GGA-PBE gives the (010) IrO5W surface [Amm2, orthorhombic] (t_film = 7.8 Å) a density of states within about 0.2 eV of the Fermi level of 0.361 states/eV per atom.